DFT results

1. Cd3ZnS2Te2 (P3m1), neutral Cd vacancy (site 3 of 3), 32-atom cell, from the pure elements: PET-OMat-S (machine-learned potential) energy of formation 2.4 eV
2. Cu2HgGeS2Se2 (C2), Te substituting for Se, 1 in 8: HSE06 hybrid DFT calculated largest eigenvalue gap in the neighborhood of the Fermi level 0.804 eV, calculated E$_{gap}$ (HOMO-LUMO) 0.804 eV
3. MnRhCoGe (F$\bar{4}$3m), Zn on the Rh site, 1 in 8: r2SCAN meta-GGA density of states within about 0.4 eV of the Fermi energy 0.303 states/eV per atom, DOS spin polarization near E$_F$ 33.14 %, net spin magnetic moment per cell 42.84 Bohr magnetons, highest spin magnetic moment among all atomic sites 3.684 Bohr magnetons
4. CaAg2TeSe4 (Imma): HSE06 hybrid DFT density of states within about 0.4 eV of the Fermi energy 0.218 states/eV per atom
5. Sc$_4$Pd$_2$NiZn (R$\bar{3}$m): HSE03 calculated bandgap energy 0.0 eV
6. Sr$_2$In$_4$O$_7$N (P1), close pair: r2SCAN meta-GGA minimum distance between the two nitrogen atoms 2.785 Å
7. NiV$_2$Se$_6$ (C2/m), Hf on the vanadium site, 1 in 6: HSE06+D3(BJ) ΔE$_{sub}$ -1.4 eV
8. MgYRh$_2$SnSi (C2/m): PET-OMat-S (machine-learned potential) polycrystalline transverse sound velocity 2.637 km s⁻¹, Debye temperature Θ$_D$ from the average sound velocity 330.6 K
9. BeTe (F$\bar{4}$3m), Rh on the Be site, 1 in 27: r2SCAN meta-GGA lattice constant a 5.676 Å, average distance from the impurity site to the 4 nearest atoms 2.599 Å, relative change in volume per atom 0.933 %
10. LaRh$_2$B$_2$N (1 0 0) surface (I4/mmm), 7.7 Å film: r2SCAN meta-GGA (remark: doubtful) density of states within about 0.2 eV of the Fermi energy 0.306 states/eV per atom
11. Y$_5$Ge$_3$ (P6$_3$/mcm), Hf on the Y site (8-fold site), 1 in 20: r2SCAN meta-GGA density of states within about 0.4 eV of the Fermi energy 0.567 states/eV per atom
12. Ni$_2$Sn (P6$_3$/mmc): HSE06 hybrid DFT (remark: doubtful: it includes the strain energy of another functional's geometry) enthalpy of formation -0.2 eV/atom